Calculated properties

scalar-relativistic CCSD(T) predicts that the He–Zr pair (neutral atoms, isolated) (lowest-lying state found, unrestricted orbitals) (remark: unlike r2SCAN's) has a difference between the numbers of majority- and minority-spin electrons at 1.2 Å of 2, a difference between the numbers of majority- and minority-spin electrons at 1.3 Å of 2, a difference between the numbers of majority- and minority-spin electrons at 1.4 Å of 2, a difference between the numbers of majority- and minority-spin electrons at 1.5 Å of 2, a difference between the numbers of majority- and minority-spin electrons at 1.6 Å of 2 and a difference between the numbers of majority- and minority-spin electrons at 1.8 Å of 2. a collision-limit estimate on PBE0-D3(BJ) gives the gas-phase reaction Al(SMe)3 → Al(SMe)2 + SMe (remark: not checked against measurements) an upper limit of log10 k∞ (k∞ in s⁻¹) at 200 °C of -19.6, an upper limit of log10 k∞ (k∞ in s⁻¹) at 300 °C of -12.7 and an upper limit of log10 k∞ (k∞ in s⁻¹) at 400 °C of -7.9. r2SCAN meta-GGA gives InGaZnO4 (R3m) doped with calcium to 7.7×10²⁰ atoms/cm³ (6.25% of the zinc sites) (non-SOC calculation, crystal with distinct Ga and Zn layers, ordered array of charge-neutral dopants, undoped lattice constants from r2SCAN) (remark: not checked against measurements) a valence-band shift ΔE_v relative to the undoped crystal, aligned at the host cores of -0.040 eV, a valence-band-edge spectral weight after doping of 93 %, a Ca contribution to the valence band maximum of 0.3 %, a host-core-aligned shift of the conduction band minimum (CBM) with doping of 0.045 eV, a Bloch character retained by the conduction band edge of 98 % and a Ca-projected weight of the conduction-band edge of 0.2 %. RPBE//rev-vdW-DF2 gives the reaction Co(acac)3(g) + 2 SiH2I2(g) → CoSi2(s) + 2 CH3CCH(g) + 3 CH2CO(g) + 3 CO(g) + 7/2 H2(g) + 4 HI(g) (acac: acetylacetonate) (remark: this method missed its lab check, putting depositions too far uphill) an electronic energy of reaction of 12.00 eV, a Gibbs reaction energy at 200 °C, all gases at 1 bar each of 1.37 eV, a Gibbs reaction energy at 300 °C, all gases at 1 bar each of -0.50 eV and a Gibbs reaction energy at 400 °C, all gases at 1 bar each of -2.37 eV. ωB97M-V//r2SCAN+rVV10 predicts that the reaction SiH2* → Si* + H2(g) (elimination from an adsorbed fragment; the group's H leaves with one of its own H atoms) bridging neighbouring atoms of two dimers in one row (Si and Si) on 2×1-reconstructed Si(001), otherwise H-terminated (2.36 nm² supercell) (remark: not checked against measurements) has an energy barrier of 2.08 eV and a reverse activation barrier measured from the adsorbed final state of 0.65 eV. optB88-vdW//r2SCAN+rVV10 gives the reaction MoF6 → MoF5* + F* on wurtzite CoO(0001) with 5.7 bridging OH per nm² (a model of cobalt's native oxide) (1.40 nm² cell) (remark: r2SCAN+rVV10 missed its lab check on barriers; a higher saddle may lie on the way; a lower path may exist; other bonds change too; the saddle may be that of another motion; this method nearly closes the oxide's gap) an E_TS relative to the separated reactants of -2.55 eV. HSE06 (partly with r2SCAN force constants) + T-matrix and Boltzmann transport gives substitutional Sb in diamond-cubic Ge (1E20 defects/cc, defect charge +1, free-carrier scattering off) (remark: the same calculation in r2SCAN missed its lab check on dopants that give free carriers) a lattice thermal conductivity (T = 300 K, boundary mean free path Λ_b = 20 nm) of 7.84 W/m·K, a lattice thermal conductivity (T = 300 K, boundary mean free path Λ_b = 100 nm) of 16.8 W/m·K and a lattice thermal conductivity (T = 300 K, boundary mean free path Λ_b = 1000 nm) of 30.8 W/m·K. PBEsol ΔSCF on r2SCAN+rVV10 geometries gives a Co atom (bonded to 7 C, and to 2 Ir of the surface) of intact adsorbed CoCp(CO)2 on bare Ir(111) (coverage 0.98 per nm²) (remark: not checked against measurements; partly dissociated, with a bond stretched by over 18%; at best metastable, as a reacted form is lower; less sure for a transition metal in a compound) a core-level Co 2p3/2 binding-energy shift (relative to Co bonded to 7 C in gaseous CoCp(CO)2, after adding the adsorbate-free surface's work function) of -1.89 eV.